We ran TPSS on the lithium tin nitride Li$_2$SnN$_2$ [P$\bar{3}$m1, No. 164] (ε_[0001] = +1.5%, uniaxial) and found that its strain-induced change in total energy is 1.090 meV per atom and its applied uniaxial stress (σ > 0 for tension) is 2.272 GPa.

When In$_2$Al$_2$PBi$_3$ [Pmm2, No. 25] is calculated with PET-MAD-S 1.6 (machine-learned potential), the min. optical phonon freq. at Γ (imag. as negative) is 33.55 cm^-1.

We ran DFT-r2SCAN on In5PAs4 [I-4m2] and found that its unit-cell edge length a is 4.295 Å, its unit-cell edge length c is 30.29 Å, its volumetric mass density is 5.379 g/cm3, its ⟨d$_{NN}$⟩ is 2.622 Å, its shortest As–neighbor distance in the first coordination shell is 2.638 Å and its maximum first-shell As–neighbour separation r$_{max}$ is 2.640 Å.

We ran rev-vdW-DF2 on Ge$_2$Ga$_2$O$_5$ [P$\bar{3}$m1, No. 164] (external pressure of 1 GPa) and found that its hole effective mass (harmonic mean over directions) is 1.020 m₀.